Sc2O2S (P63/mmc); DD-r²SCANH; excess of the smallest direct bandgap over the fundamental bandgap at the DD-r2SCANH level 0.64 eV